{"compound": "rubidium(001) surface", "space_group": "I4/mmm, #139", "system": "film 5.3 angstroms in thickness", "method": "HISS", "remark": "doubtful: it includes the strain energy of another functional's geometry", "surface energy per unit area [J/m2]": 0.09}